DFT results

We ran B2GP-PLYP-D3(BJ)//ωB97X-D3(BJ) on gaseous RhCl4 (name: rhodium tetrachloride) (remark: not checked against measurements) and found that its vertical ionization potential is 9.80 eV, its adiabatic ionization energy is 9.52 eV, its VEA is 3.90 eV, its adiabatic electron affinity is 4.48 eV and its anion vertical electron detachment energy (VEDE) is 4.89 eV. We ran r2SCAN+rVV10 on a vacuum-separated ZrO2 (001) slab containing 6 cation planes and constructed from the tetragonal structure (space group P42/nmc) (HF adsorbed on both surfaces at 1 per 26 Å² each, indexed to lattice parameters 3.6, 3.6 and 5.2 Å) (remark: not checked against measurements; the film left that phase as it relaxed, and what it became depends on the search) and found that its layer-averaged cation Bader charge (cation layer 1 from the surface, mean of top and bottom) is 2.68 e, its layer-averaged cation Bader charge (cation layer 2 from the surface, mean of top and bottom) is 2.68 e and its layer-averaged cation Bader charge (cation layer 3 from the surface, mean of top and bottom) is 2.68 e. When iridium incorporated on the silicon sublattice (Ir_Si) in α-quartz silica (P3_221, no. 154) (spin state with total moment 0 μB for defect charge +1 and 1 μB for defect charge 0, metastable form of the defect at charge 0) is calculated with r²SCAN (remark: such energies were too low in their lab check), the E_em for electron capture at q = +1 (vertical, if radiative) is 3.42 eV, the E_opt (vertical), electron photoionization to the conduction band from charge 0 is 5.91 eV, the E_em^vert (h⁺ capture, initial q = 0) is 0.70 eV and the vertical photoionization energy for hole emission from charge state +1 is 3.19 eV. When shear displacement of 1/3[20-2-1] across the (01-12) slip plane in Ga2O3 (gallium oxide) (R-3c, no. 167) (interlayer distance across the slip plane: 1.43 Å) is calculated with PBEsol on r2SCAN geometries (remark: not checked against measurements; the true top may lie between two points), the γ_us (normal and lateral relaxation) is 3821 mJ/m². When the NH3(ads) layer on hex-MoSi2(10-11) (Si-term.) (surface cell area 1.07 nm²) is calculated with optB88-vdW//rev-vdW-DF2 (remark: not checked against measurements), the average adsorption energy per adsorbate at a coverage of 0.9 nm⁻² (negative if bound) is -0.91 eV. When the reaction Ru(EtCp)2 → C14H17Ru* + H* (by C-H scission; Ru(EtCp)2 = bis(ethylcyclopentadienyl)ruthenium) at a full inhibitor layer of butanethiol (bound by BuSH → C4H9* + S* + ½ H2; 2.7 per nm²) on W (110), bare (1.48 nm² supercell) is calculated with r2SCAN+rVV10 (remark: not checked against measurements; the inhibitors move aside, over an unknown barrier), the reaction energy from the separated reactants to the adsorbed products is -0.13 eV. We ran PBEsol on r2SCAN geometries on an extra Ge atom in hydrogenated amorphous silicon carbonitride (SiCN:H) with 39% H (charge 0, mean over cells) (remark: not checked against measurements; the glass is a bond-switching model; a lower path may be missing) and found that its barrier to diffuse 10 Å from its lowest-energy site is 2.60 eV. We ran PBE0-D3(BJ)//ωB97X-D3(BJ) on the gas-phase reaction SiCl3(CH2CH2CH3) + Si(NH2)4 → SiCl2(NH2)(CH2CH2CH3) + SiCl(NH2)3 (second reactant: a molecular model of an amino group; surface modeled: silicon nitride) (remark: not checked against measurements) and found that its reaction enthalpy ΔH_r (298 K) is -14.8 kJ mol⁻¹. When SiF3I adsorbed on Si-terminated PtSi(011) (axes b < a < c) is calculated with detailed balance with unit sticking on optB88-vdW//rev-vdW-DF2 (remark: the same calculation in rev-vdW-DF2 missed its lab check on binding energies), the log10 of the rate constant for desorption in s⁻¹ at 200 °C is 12.1, the log10 of the rate constant for desorption in s⁻¹ at 300 °C is 12.7 and the log10 of the rate constant for desorption in s⁻¹ at 400 °C is 13.1. We ran harmonic transition-state theory on optB88-vdW//rev-vdW-DF2 on the reaction Ti(CH3)Cl3* → Ti(CH3)Cl2* + Cl* on Al-terminated γ-TiAl(110) (remark: the same calculation in rev-vdW-DF2 missed its lab check on barriers) and found that its log10 k_fwd (s⁻¹) at 200 °C is 7.9, its log10 k_fwd (s⁻¹) at 300 °C is 8.9, its log10 k_fwd (s⁻¹) at 400 °C is 9.6, its log10 of the reverse rate constant in s⁻¹ at 300 °C, per site at unit coverages is 12.1 and its log10 of the reactive sticking coefficient at 300 °C is 0.0. We ran HSE on 3.12 cat.% Y + 3.12 cat.% Sc co-doped tetragonal ZrO2 (P42/nmc) with compensating O vacancies on 1.56% of O sites (σ = 0, single SQS configuration, Zr30YScO63) (remark: not checked against measurements) and found that its calculated band gap (counting any defect levels) is 5.64 eV. When TiNBr3* dissociation to TiNBr2* + Br* on the TiN(100) surface exposing both N and Ti is calculated with rev-vdW-DF2 (remark: this method puts whole depositions too far uphill), the ΔE_r (each adsorbed species calculated separately) is 0.21 eV.